{"formula": "methylated a-SiO2 (SiOCH model) with 2.8 Si-CH3 and 1.4 OH per nm²", "case": "reaction O-H* + HfCpCl3 → O-Hf(C5H5)Cl2* + HCl (HfCpCl3 = trichloro(cyclopentadienyl)hafnium), lateral cell area 1.45 nm², under 10 Pa of gas", "xc": "transition-state theory on optB88-vdW//r²SCAN+rVV10", "remark": "r2SCAN+rVV10 missed its lab check on sticking probabilities; one patch of a glass that a learned potential made; the slab may have a lower form", "log10 of the net turnover frequency in s⁻¹ at 150 °C, neglecting competing reactions": 3.7, "log10 of the net turnover frequency in s⁻¹ at 250 °C, neglecting competing reactions": 2.8, "log10 of the net turnover frequency in s⁻¹ at 350 °C, neglecting competing reactions": 2.1, "log10 of the net turnover frequency in s⁻¹ at 450 °C, neglecting competing reactions": 1.5}
{"formula": "amorphous Al2O3 with 7.2 OH per nm², carrying the product of MoCl5 → MoCl4* + Cl* (with one of the surface's O pulled off it and onto the Mo in the product's settled form, so that the unit has no bond to the surface)", "case": "reaction MoOCl4* + H2 → MoHOCl3* + HCl, lateral cell area 1.11 nm², under 10 Pa of gas", "xc": "transition-state theory on r²SCAN+rVV10", "remark": "not checked against measurements; one patch of a glass that a learned potential made; the precursor's own reaction is doubtful; the slab has a lower form", "log10 of the net turnover frequency in s⁻¹ at 150 °C, neglecting competing reactions": -10.3, "log10 of the net turnover frequency in s⁻¹ at 250 °C, neglecting competing reactions": -7.5, "log10 of the net turnover frequency in s⁻¹ at 350 °C, neglecting competing reactions": -5.7, "log10 of the net turnover frequency in s⁻¹ at 450 °C, neglecting competing reactions": -4.5}
{"formula": "amorphous Si3N4 surface with 4.3 NH2 nm⁻² and 4.3 NH nm⁻²", "case": "reaction N-H* + HfCp(OMe)3 → N-Hf(OMe)3* + CpH (HfCp(OMe)3 = (cyclopentadienyl)trimethoxohafnium), lateral cell area 1.16 nm², under 10 Pa of gas", "xc": "transition-state theory on r²SCAN+rVV10", "remark": "this method missed its lab check on sticking probabilities; its edge-sharing tetrahedra may be unusually reactive; one patch of a glass that a learned potential made; the slab has a lower form; with estimated vibrations", "log10 of the net turnover frequency in s⁻¹ at 150 °C, neglecting competing reactions": -5.4, "log10 of the net turnover frequency in s⁻¹ at 250 °C, neglecting competing reactions": -5.4, "log10 of the net turnover frequency in s⁻¹ at 350 °C, neglecting competing reactions": -5.4, "log10 of the net turnover frequency in s⁻¹ at 450 °C, neglecting competing reactions": -5.4}
{"formula": "W (110), bare", "case": "reaction C6H6N* + NH3 → aniline + NH2* at a full inhibitor layer of aniline (bound by aniline → C6H6N* + ½ H2; 2.0 per nm²), lateral cell area 1.48 nm², under 10 Pa of gas", "xc": "transition-state theory on optB88-vdW//r²SCAN+rVV10", "remark": "r2SCAN+rVV10 missed its lab check on layers' densities and losses; a higher saddle may lie on the way; the reference surface relaxed to a lower form", "log10 of the net turnover frequency in s⁻¹ at 150 °C, neglecting competing reactions": -9.3, "log10 of the net turnover frequency in s⁻¹ at 250 °C, neglecting competing reactions": -6.1, "log10 of the net turnover frequency in s⁻¹ at 350 °C, neglecting competing reactions": -4.0, "log10 of the net turnover frequency in s⁻¹ at 450 °C, neglecting competing reactions": -2.5}
{"formula": "m-ZrO2(-111) hydroxylated with 4.5 bridging OH nm⁻²", "case": "reaction Ru(tmm)(CO)3 → Ru(tmm)(CO)2* + CO (Ru(tmm)(CO)3 = tricarbonyl(trimethylenemethane)ruthenium) at a full inhibitor layer of (dimethylamino)trimethylsilane (bound by SiMe3(NMe2) + H* → SiC3H9* + C2H7N; 3.0 per nm²), lateral cell area 1.33 nm², under 10 Pa of gas", "xc": "transition-state theory on HSE06-D3(BJ)//r²SCAN+rVV10", "remark": "not checked against measurements; from a constrained structure, not a true saddle; the final products' energy is unknown; with estimated vibrations", "log10 of the net turnover frequency in s⁻¹ at 150 °C, neglecting competing reactions": -42.7, "log10 of the net turnover frequency in s⁻¹ at 250 °C, neglecting competing reactions": -34.7, "log10 of the net turnover frequency in s⁻¹ at 350 °C, neglecting competing reactions": -29.2}
{"formula": "bare Ru(0001)", "case": "reaction [C6H5N]H* + Ru(dmpd)2 → [C6H5N]Ru(dmpd)* + Hdmpd (Ru(dmpd)2 = bis(2,4-dimethylpentadienyl)ruthenium) at a full inhibitor layer of aniline (bound by aniline → C6H6N* + ½ H2; 1.9 per nm²), 1.57 nm² cell, gas at 10 Pa", "xc": "transition-state theory on r²SCAN+rVV10", "remark": "not checked against measurements; a spectator ligand has slipped on or left its metal; with estimated vibrations", "log10 of the net turnover frequency in s⁻¹ at 150 °C, neglecting competing reactions": -15.9, "log10 of the net turnover frequency in s⁻¹ at 250 °C, neglecting competing reactions": -13.4, "log10 of the net turnover frequency in s⁻¹ at 350 °C, neglecting competing reactions": -11.7}
{"formula": "Cu2O(100) with 5.6 bridging OH per nm² (a model of copper's native oxide)", "case": "reaction O-H* + MoOF4 → O-MoF4(OH)*, 1.43 nm² cell, gas at 10 Pa", "xc": "transition-state theory on rev-vdW-DF2//r²SCAN+rVV10", "remark": "this method missed its lab check on sticking probabilities; an electron probably moves on adsorption; the product can fall back, so it assumes a further step that takes 1 s; with estimated vibrations", "log10 of the net turnover frequency in s⁻¹ at 150 °C, neglecting competing reactions": -1.6, "log10 of the net turnover frequency in s⁻¹ at 250 °C, neglecting competing reactions": -2.6, "log10 of the net turnover frequency in s⁻¹ at 350 °C, neglecting competing reactions": -4.3, "log10 of the net turnover frequency in s⁻¹ at 450 °C, neglecting competing reactions": -5.5}
{"formula": "amorphous HfO2 film surface with an areal OH density of 6.7/nm²", "case": "reaction [C4H4N]* + HfCp(NMe2)3 → NMe2* + [C4H4N]Hf(C5H5)(NMe2)2 (HfCp(NMe2)3 = (cyclopentadienyl)tris(dimethylamido)hafnium) at a full inhibitor layer of pyrrole (bound by pyrrole + OH* → C4H4N* + H2O; 3.3 per nm²), less one molecule per cell,, lateral cell area 1.19 nm², under 10 Pa of gas", "xc": "transition-state theory on rev-vdW-DF2//r²SCAN+rVV10", "remark": "not checked against measurements; from a constrained structure, not a true saddle; one patch of a glass that a learned potential made; with estimated vibrations", "log10 of the net turnover frequency in s⁻¹ at 150 °C, neglecting competing reactions": -6.2, "log10 of the net turnover frequency in s⁻¹ at 250 °C, neglecting competing reactions": -5.9, "log10 of the net turnover frequency in s⁻¹ at 350 °C, neglecting competing reactions": -5.7}